Computed values

According to r2SCAN+rVV10, triclinic Cu2Sn2O5 in P1 has a cell volume per atom of 12.3 Å3/atom.
At the r2SCAN level, cubic Pd3AgSe in Pa-3 shows a cell volume per atom of 16.4 Å3/atom.
According to r2SCAN+rVV10, orthorhombic BeGeW2Te6 in Cmmm has a cell volume per atom of 26.5 Å3/atom.
According to r2SCAN, orthorhombic Fe2Nb4O13 in Cmmm has a cell volume per atom of 13.1 Å3/atom.